DFT results

compound  symmetry  system  theory  remark  DOS near EF (about ±0.2 eV) [states/eV per atom]
(110)-oriented tetragonal In4 Pd5 Zr1 surface  P4/mmm, #123  9.4 Å film  r2SCAN+SOC  doubtful  0.420